Computed values

When H diffusion in fcc Rh (bulk) is calculated with r2SCAN (remark: this method missed its lab check), the migration barrier of the interstitial H is 0.38 eV.